Computed values

r2SCAN+rVV10 predicts that 4-hydroxypent-3-en-2-one (acetylacetone enol) adsorbed on the bare TiC (100) facet (associative (non-dissociative) adsorption at 0.82 nm⁻²) (remark: a bond of the surface opens) has a shortest bond length between an C atom of the adsorbate and an Ti atom of the surface of 2.67 angstrom, a shortest bond length between an O atom of the adsorbate and an Ti atom of the surface of 2.28 angstrom, a minimum C_ads–C_surf bond length of 1.48 angstrom, a largest change in C-O bond length on adsorption of 0.173 angstrom, a largest change in C–C bond distance upon adsorption of 0.135 angstrom and a largest change in O-H bond length on adsorption of -0.061 angstrom.